RhGe (space group Pnma), (001) surface, 9.7 Å film by DFT-PBE → mean density of states in a window of roughly ±0.2 eV centred on EF 0.545 states/eV per atom
Nb3MoS8 (space group R3m), sheet, 2 layers by PBE+D3(BJ) → mean density of states in a window of roughly ±0.2 eV centred on EF 0.653 states/eV per atom
AgCu2Sn, (100) film, about 9 Å thick (on the ordered crystal's own axes), with In for the outermost Sn by DFT-PBE → mean density of states in a window of roughly ±0.2 eV centred on EF 0.395 states/eV per atom
NbMnP(010) surface (space group Pnma), d_slab = 3.6 Å by DFT (LDA) → mean density of states in a window of roughly ±0.2 eV centred on EF 0.976 states/eV per atom, near-EF spin polarization 12.32 %, largest local spin magnetic moment μ_spin 1.294 Bohr magnetons
Fe₃Ni₂, (110)-oriented slab, around 8 Å thick, {321} surface in the parent cubic setting by DFT (LDA) → mean density of states in a window of roughly ±0.2 eV centred on EF 1.207 states/eV per atom, near-EF spin polarization -52.66 %, largest local spin magnetic moment μ_spin 2.649 Bohr magnetons
LiRuGa₂, (110)-oriented slab, ≈11 Å thick, Ga → Si substitution at the outermost Ga sites by DFT-PBEsol → mean density of states in a window of roughly ±0.2 eV centred on EF 0.432 states/eV per atom
NbMn, (010)-oriented slab, approximately 11 Å thick, {110} in cubic notation, with iron replacing the outermost manganese by vdW-DF-cx → mean density of states in a window of roughly ±0.2 eV centred on EF 1.029 states/eV per atom, near-EF spin polarization 17.96 %, largest local spin magnetic moment μ_spin 1.385 Bohr magnetons
Au₃AgIn (space group P3m1) by DFT-PBEsol → mean density of states in a window of roughly ±0.2 eV centred on EF 0.329 states/eV per atom
ScGe (scandium monogermanide) (space group Cmcm), (001) slab, d_slab = 5.6 Å by DFT-PBEsol → mean density of states in a window of roughly ±0.2 eV centred on EF 1.039 states/eV per atom
Li2AgCd, (110) film, about 9 Å thick, with Hg for the outermost Ag by DFT-PBEsol → mean density of states in a window of roughly ±0.2 eV centred on EF 0.421 states/eV per atom
PbBi, (110)-oriented slab, approximately 12 Å thick, {100} in cubic notation, with indium replacing the outermost lead by DFT-PBE (remark: doubtful) → mean density of states in a window of roughly ±0.2 eV centred on EF 0.400 states/eV per atom
PtGe₂ (platinum digermanide) (space group Pnnm) by DFT-PBEsol → mean density of states in a window of roughly ±0.2 eV centred on EF 0.352 states/eV per atom
C54-titanium disilicide(100) surface, d_slab = 3.6 Å by DFT-PBEsol → mean density of states in a window of roughly ±0.2 eV centred on EF 0.645 states/eV per atom
Ni2P2S3Te3 (space group Cm) by rev-vdW-DF2 (remark: doubtful) → mean density of states in a window of roughly ±0.2 eV centred on EF 0.391 states/eV per atom
HfWNi4, (100) film, about 8 Å thick ({001} on the underlying tetragonal axes), with Fe for the outermost Ni by DFT (LDA) → mean density of states in a window of roughly ±0.2 eV centred on EF 1.139 states/eV per atom, near-EF spin polarization -25.52 %, largest local spin magnetic moment μ_spin 1.818 Bohr magnetons
fcc titanium(110) surface, d_slab = 5.7 Å by rev-vdW-DF2 → mean density of states in a window of roughly ±0.2 eV centred on EF 1.785 states/eV per atom